First-principles data

1. tetragonal GaBAs2 [P-4m2], +2.4% (001) biaxial strain: MACE-MPA-0 (machine-learned potential) energy relative to the unstrained cell 7.447 meV/atom, mean in-plane stress, positive in tension 2.632 GPa